Computed values

MgBi2Te4 in No. 166 / r2SCAN+rVV10+SOC / heat of formation: -0.4 eV atom⁻¹
TaNi5 in No. 189 / PET-OMat-S (machine-learned potential) / heat of formation: -0.2 eV atom⁻¹
L10 NiPd in No. 123 / DFT-PBEsol / magnetic moment per atom: 0.5 μ_B/atom
ordered In0.5Ga0.5BN2 in No. 121 / DD-PBE0 / computed smallest direct gap: 3.233 eV
CuInSe2 in No. 156 / DFT-r2SCAN / unit-cell edge length a: 4.097 Å / unit-cell parameter c: 6.774 Å / ρ_calc: 5.671 g cm⁻³ / mean nearest-neighbour (NN) spacing: 2.471 Å [experiment: CuInSe2 (chalcopyrite, I-42d): density 5.77 g/cm³]
SrMg2O3 in No. 71 / MACE-MPA-0 (machine-learned potential) / heat of formation: -2.8 eV atom⁻¹
Cd3Zn4S6Se in No. 160 / PET-MAD-S 1.6 (machine-learned potential) / polycrystalline shear modulus in the Voigt-Reuss-Hill approximation: 22.89 GPa / VRH Young's modulus: 61.35 GPa / stiffness matrix element C11: 97.97 GPa / stiffness matrix element C12: 45.61 GPa / stiffness matrix element C13: 43.31 GPa / stiffness matrix element C33: 117.4 GPa
ordered In0.2Al0.8P in No. 160, at 4.5 GPa / DFT-PBEsol / computed electronic band gap: 0.8 eV
AgAsF4 in No. 123 / RPA@r2SCAN / heat of formation: -1.5 eV atom⁻¹
AgAlF6 in R-3 / DFT-r2SCAN / volume per atom: 12 Å³/atom
Tl2HSBr in No. 11 / MACE-MPA-0 (machine-learned potential) / heat of formation: -0.6 eV atom⁻¹
In5Ga2Sb7 in No. 160 / DFT-r2SCAN / heat of formation: -0.2 eV atom⁻¹
CuZnGaSe3 in No. 8 / DFT-HSE06 / computed smallest direct gap: 1.199 eV
ZrZnPb2 in P4/mmm, at 1.5 GPa / HSE12s+SOC / computed electronic band gap: 0.0 eV
Ta4Cr3 in No. 191 / SevenNet-l3i5 (machine-learned potential) (remark: without LO-TO splitting) / top zone-centre optical mode: 314 1/cm
CsRbPtH2 in No. 160 / SevenNet-l3i5 (machine-learned potential) (remark: doubtful: it relaxed to a cell whose proportions differ from the given one's by over 8%) / volume per atom: 32 Å³/atom
ordered In0.25Ga0.75P0.25As0.75 in No. 25 / DFT-PBEsol / computed electronic band gap: 0.4 eV
ZrCuIn2 in No. 123, on the lattice of ZrAgIn2 / DFT-HSE06 / lowest optical phonon frequency at Γ (imaginary shown as negative): 58.73 1/cm
PtSnTe3S in P3m1, -0.5% uniaxial strain along [11-20] / r2SCAN+D3(BJ) (remark: without LO-TO splitting) / top zone-centre optical mode: 251 1/cm
GeSSe in No. 65 / M05 / computed electronic band gap: 3.1 eV
Na2PH in No. 107 / PET-OMAD-S (machine-learned potential) / heat of formation: -0.3 eV atom⁻¹
Be2CuGaTe4 in No. 121 / DFT (LDA) / bulk modulus: 63 GPa
orthorhombic GeS, +4.5% shear strain between [010] and [100] / DFT (LDA) (remark: doubtful: it relaxed to a cell whose proportions differ from the given one's by over 8%) / computed electronic band gap: 0.7 eV [experiment: unstrained GeS (orthorhombic distorted rocksalt, Pnma): band gap 1.7 eV]
Ag2ZnGeTe4 in No. 121 / DFT (LDA) (remark: without LO-TO splitting) / top zone-centre optical mode: 218 1/cm